InGaZnO4 with an amorphous structure, Zn atom (bonded to 5 O at 2.01 to 2.23 Å), pristine, quenched model 5 by LAK on r2SCAN geometries (remark: such values missed their lab check; a learned potential made the glass) -> quadrupole coupling C_Q of ⁶⁷Zn 18.3 MHz
amorphous phase of In-Ga-Zn-O with 2:2:1 cation stoichiometry, Zn atom (bonded to 4 O at 1.91 to 2.06 Å), pristine, quenched model 5 by LAK on r2SCAN geometries (remark: such values missed their lab check; a learned potential made the glass) -> quadrupole coupling C_Q of ⁶⁷Zn 15.2 MHz
amorphous Ga-Zn oxide (Ga:Zn = 2:1), Zn atom (bonded to 5 O; 3.19 Å from the defect) at an O vacancy (charge 0; the missing O was bonded to 3 Ga; nearest metals Ga at 1.4 Å, Ga at 1.6 Å, Ga at 2.3 Å, Zn at 3.2 Å and Ga at 3.3 Å) by LAK on r2SCAN geometries (remark: such values missed their lab check; a learned potential made the glass) -> quadrupole coupling C_Q of ⁶⁷Zn -21.8 MHz
amorphous gallium zinc oxide with an atomic Ga:Zn ratio of 1:5, Zn atom (bonded to 4 O; 3.79 Å from the defect) at an O vacancy holding one H (charge -1; as H on metal; the missing O was bonded to 1 Ga and 2 Zn; nearest metals Zn at 1.8 Å, Zn at 2.1 Å, Zn at 2.7 Å, Zn at 2.7 Å and Ga at 2.9 Å) by LAK on r2SCAN geometries (remark: such values missed their lab check; a learned potential made the glass; metals trap two of the electrons, and in HSE06 such forms are almost never as stable as charge +1) -> quadrupole coupling C_Q of ⁶⁷Zn -4.6 MHz
amorphous In-Zn oxide (In:Zn = 1:1), Zn atom (bonded to 4 O at 1.98 to 2.00 Å), defect-free, quenched sample 2 by HSE06 on r2SCAN geometries (remark: such values missed their lab check; a learned potential made the glass) -> quadrupole coupling C_Q of ⁶⁷Zn -8.8 MHz
amorphous phase of In-Ga-Zn-O with 1:1:2 cation stoichiometry, Zn atom (bonded to 4 O; 2.74 Å from the defect) at interstitial H (charge -1; as H on metal; nearest metals Zn at 1.7 Å, Zn at 1.9 Å, In at 2.2 Å, Zn at 2.7 Å and Ga at 3.5 Å) by HSE06 on r2SCAN geometries (remark: such values missed their lab check; a learned potential made the glass; usually not the lowest form at this charge) -> quadrupole coupling C_Q of ⁶⁷Zn 24.9 MHz
amorphous phase of In-Ga-Zn-O with 1:3:6 cation stoichiometry, Zn atom (bonded to 4 O; 3.37 Å from the defect) at interstitial H (charge +1; as a hydroxyl; nearest metals Ga at 2.4 Å, Zn at 2.4 Å, Zn at 2.6 Å, Ga at 3.2 Å and Zn at 3.4 Å) by r2SCAN meta-GGA (remark: such values missed their lab check; a learned potential made the glass) -> quadrupole coupling C_Q of ⁶⁷Zn 19.2 MHz, field-gradient asymmetry η 0.65
amorphous indium zinc oxide with an atomic In:Zn ratio of 1:5, Zn atom (bonded to 4 O; to 5 O without the defect; 3.23 Å from the defect) at interstitial H (charge -1; as a hydroxyl; nearest metals Zn at 2.4 Å, Zn at 2.5 Å, Zn at 2.5 Å, Zn at 2.5 Å and Zn at 2.6 Å) by HSE06 on r2SCAN geometries (remark: such values missed their lab check; a learned potential made the glass; it may ionize in a larger cell; metals trap two of the electrons, and in HSE06 such forms are almost never as stable as charge +1) -> quadrupole coupling C_Q of ⁶⁷Zn 33.0 MHz
amorphous indium zinc oxide with an atomic In:Zn ratio of 1:3, Zn atom (bonded to 3 O; to 4 O without the defect; 1.76 Å from the defect) at an O vacancy (charge 0; the missing O was bonded to 1 In and 3 Zn; nearest metals Zn at 1.7 Å, Zn at 1.8 Å, In at 2.0 Å, Zn at 2.4 Å and In at 3.3 Å) by LAK on r2SCAN geometries (remark: such values missed their lab check; a learned potential made the glass) -> quadrupole coupling C_Q of ⁶⁷Zn 12.9 MHz
amorphous phase of In-Ga-Zn-O with 3:1:2 cation stoichiometry, Zn atom (bonded to 4 O; 2.93 Å from the defect) at an O vacancy (charge 0; the missing O was bonded to 2 In, 1 Ga and 1 Zn; nearest metals In at 1.5 Å, In at 1.7 Å, Ga at 2.3 Å, Zn at 2.9 Å and Ga at 3.4 Å) by HSE06 on r2SCAN geometries (remark: such values missed their lab check; a learned potential made the glass; includes a lasting rearrangement of the glass) -> quadrupole coupling C_Q of ⁶⁷Zn -29.1 MHz